{"formula": "SnBi4Te7", "sg": "P-3m1", "case": "+1.5% biaxial strain in the (0001) plane", "xc": "DFT (LDA)", "strain energy per atom [meV per atom]": 3.257, "average in-plane normal stress (+ tensile, − compressive) [GPa]": 1.041}
{"formula": "trigonal Mo2SSeTe2", "sg": "P3m1, #156", "case": "(0001) in-plane biaxial strain of -0.75%", "xc": "PBE+D3(BJ)", "strain energy per atom [meV per atom]": 1.710, "average in-plane normal stress (+ tensile, − compressive) [GPa]": -1.576}
{"formula": "cubic BaSrTi2O6", "sg": "Fm-3m, #225", "case": "(001) in-plane biaxial strain of +3%", "xc": "DFT-PBE", "strain energy per atom [meV per atom]": 20.85, "average in-plane normal stress (+ tensile, − compressive) [GPa]": 8.429}
{"formula": "orthorhombic HInO2", "sg": "Pmn21, #31", "case": "(001) in-plane biaxial strain of -3.6%", "xc": "PET-OMat-S (machine-learned potential)", "strain energy per atom [meV per atom]": 19.56, "average in-plane normal stress (+ tensile, − compressive) [GPa]": -8.826}